Simulation summary

With r2SCAN+rVV10, we obtain for CHF3 adsorption on NH2- and H-covered Si(100)-2×1, one NH2 and one H per dimer, all NH2 on the same side of the row (non-dissociative adsorption, θ = 0.85 nm⁻²) a shortest adsorbate-surface F(ads)···H(surf) contact (non-bonded) of 2.31 Å, a largest change in C-F bond length on adsorption of 0.013 Å and a largest change in C-H bond length on adsorption of 0.000 Å.
Calculations on the band of the skeletal bend at N bonded to two C and Si (mixed with the skeletal bend at Si bonded to C and three N; one mode per cell) at the reacting site after the step N-H* + SiMe2(NMe2)2 → N-SiMe(NMe2)2* + CH4 on (0001) face of beta-Si3N4 carrying 6.0 NH2 sites and 6.0 NH sites per nm² (slab model with a cell area of 1.5 nm²) with rev-vdW-DF2 (remark: not checked against measurements; the product may have lower forms) yield a per-cell infrared absorption intensity for light polarized normal to the surface of 2.5 km/mol.
Calculations on the reaction Ru(EtCp)2 → C14H17Ru* + H* (by C-H scission, on the surface's metal atoms; Ru(EtCp)2 = bis(ethylcyclopentadienyl)ruthenium) at a full inhibitor layer of methanethiol (bound by MeSH → CH3S* + ½ H2; 6.2 per nm²), less one molecule per cell, on TiN (100), bare (1.78 nm² periodic slab model) with r2SCAN+rVV10 (remark: not checked against measurements; a higher saddle may lie on the way) yield an apparent barrier (transition state vs. separated reactants) of 2.00 eV, a reaction barrier from the adsorbed state of 2.68 eV and an inhibitor-induced shift in transition-state energy (inhibited minus uninhibited surface, each at its best site) of 1.67 eV.
With optB88-vdW//rev-vdW-DF2, we obtain for the reaction SiH2N(CH3)2* → N(CH3)2* + SiH2* on Si-terminated C54-TiSi2(111) (remark: not checked against measurements) a Δ_rE for separately adsorbed species of 0.32 eV.
With RPBE//rev-vdW-DF2, we obtain for the decomposition of the TiI adsorbate to Ti and I adatoms on aluminum-terminated Al3Ti(110) (remark: this method puts whole depositions too far uphill) a Δ_rE for separately adsorbed species of 0.89 eV.
Calculations on a complex of a missing gallium atom and a missing phosphorus atom in GaP (charge -1, spin 1/2, about Cs symmetry, nucleus: Ga with 3 P at 2.33 to 2.34 Å, with the most spin, mean of 2 alike) with DD-PBE0 on HSE06 geometries (remark: this charge is never the stable one; the isotropic part lacks core polarization) yield a gallium-69 contact hyperfine constant of 230 MHz and a dipolar hyperfine coupling T(⁶⁹Ga) (A∥ = A_iso + 2T) of 43.8 MHz.
With scalar-relativistic LDA, we obtain for an isolated system of one neutral rhenium atom and one neutral platinum atom (lowest state found, referenced to the free atoms) (remark: not checked against measurements; lacks spin-orbit coupling, which matters here) an interaction energy at a separation of 1.8 Å of 0.242 eV, an interaction energy at a separation of 2 Å of -3.979 eV and an interaction energy at a separation of 2.2 Å of -5.051 eV.
Calculations on an isolated system of one neutral silicon atom and one neutral platinum atom (lowest state found, referenced to the free atoms) with scalar-relativistic r2SCAN (remark: not checked against measurements; lacks spin-orbit coupling, which matters here) yield an interaction energy at a separation of 1.5 Å of 5.499 eV, an interaction energy at a separation of 1.6 Å of 0.616 eV, an interaction energy at a separation of 1.8 Å of -4.218 eV and an interaction energy at a separation of 2 Å of -5.579 eV.
With DFT-HSE06, we obtain for a complex of carbon replacing silicon and fluorine replacing oxygen in quartz (SiO2) [P3_221] (lowest formation energy configuration for each q) (remark: its two charges lie on unlike sites or axes; not checked against measurements) an ε(+1/0) − E_v of 5.00 eV, a pressure coefficient of the (+1/0) charge transition level with respect to the valence band edge of 112 meV/GPa and a d[E_C − ε(+1/0)]/dP of -7 meV/GPa.
With r2SCAN-D4//ωB97X-D3(BJ), we obtain for gas-phase dissociative attachment (e + NbF5(AsH3) → AsH3 + NbF5⁻) (remark: not checked against measurements) a thermochemical onset at 0 K of -1.19 eV.
Calculations on CoCp(CO)2 adsorbed on Ge(100)-(2×1), with one H on each dimer atom (non-dissociative adsorption, θ = 0.78 nm⁻²) with r2SCAN+rVV10 (remark: not checked against measurements) yield an adsorption energy (negative if bound) of -0.46 eV.
Calculations on single Au atom on free-standing ML 1T-TiS2 with a top-bottom S vacancy pair at the shortest possible separation (adatom binding site, substrate supercell of 46 atoms) with r2SCAN+rVV10 yield a φ on the metal-atom side of 5.52 eV.
Calculations on MeCp adsorbed on Ru(0001) with RPBE//rev-vdW-DF2 (remark: the same calculation in rev-vdW-DF2 missed its lab check) yield a reaction energy of formation from gaseous CH4 and gaseous H2 of 6.34 eV.
With r2SCAN+rVV10, we obtain for a lone Sr atom on free-standing graphene with a V3 trivacancy (remark: this method missed its lab check; the saddle is unconfirmed) a penetration transition-state energy vs. free atom of -1.87 eV, an energy at the through-sheet saddle point with respect to bulk strontium of 0.11 eV and an energy at the top of the pass-through path measured from the adatom state on the pristine monolayer of -0.62 eV.
With DFT-r2SCAN, we obtain for wurtzite AlN with 16.7% Ca and 16.7% Si on the cation sublattice (zero stress, single Al32Ca8Si8N48 SQS, homogeneous polarization switching via the nonpolar h-BN-like phase) (remark: the same calculation in r2SCAN+rVV10 missed its lab check; real films switch at far lower fields) a forward-switching intrinsic E_c, from the steepest gradient of the energy–polarization path of 39.5 MV/cm and an intrinsic E_c from the steepest slope of the path (backward) of 40.2 MV/cm.
With DFT (LDA), we obtain for Hf0.5Zr0.5O2 in the polar orthorhombic Pca2_1 structure with La replacing 3.12% and Y replacing 3.12% of the cations, charge-balanced by vacancies on 1.56% of the O sites (fully relaxed, single Hf15Zr15LaYO63 SQS) (remark: not checked against measurements) a K_VRH of 217 GPa and a G_VRH of 106 GPa.